DFT results

| Crystal | Symmetry | System | Functional | Remark | Result |
|---|---|---|---|---|---|
| Y2GeO5 (yttrium oxyorthogermanate) | C2/c | substitutional Se impurity at the Ge site, 1 in 4 | HSE06 | - | a 15.30 angstrom; b lattice parameter 6.810 angstrom; c lattice constant 10.45 angstrom; ⟨d⟩ from the doped site to its 4 NNs 1.854 angstrom; change in cell volume per atom 0.195 % |
| ordered Mg0.8Zn0.2Se | R3m | (11-20) facet, 8.3 Å film | N12-SX | - | VBM depth below vacuum 6.55 eV |
| HfTi2Se6 | P-31m | - | rVV10 | - | C33 43.27 GPa; C44 12.13 GPa; νH 0.248 |
| ordered MoSe1.75S0.25 | R3m | two-dimensional structure, 1 layer | HSE06+D3 | doubtful | VBM depth below vacuum 5.72 eV |